First-principles data

r²SCAN molecular dynamics gives one impact of a neutral 50 eV Ar atom on Si(100)-(2×1):Br with one Br per dimer Si atom (incident at 30° from the normal, on a line that passes 1.73 Å from Br 2.1 Å above the top and 1.54 Å from Si 1.2 Å below the top, slab at 0 K) (remark: one trajectory, not a mean) a projectile–Br d_min over the whole run of 1.86 Å, a projectile–Si d_min over the whole run of 1.43 Å, a peak recoil kinetic energy of any single Si atom in the slab of 23.20 eV and a peak recoil kinetic energy of any single Br atom in the slab of 4.09 eV.